{"compound": "melt-quenched amorphous InGaZnO4 (quench rate 3 K/ps)", "system": "O atom (bonded to 1 In, 1 Ga and 1 Zn; 2.87 Å from the defect) at an O vacancy (charge 0; the missing O was bonded to 2 In and 1 Zn; nearest metals Zn at 1.6 Å, In at 1.9 Å, In at 1.9 Å, Ga at 3.3 Å and Zn at 3.6 Å)", "method": "LAK on r2SCAN geometries", "remark": "such values missed their lab check; a learned potential made the glass", "quadrupole coupling C_Q of ¹⁷O [MHz]": 4.13}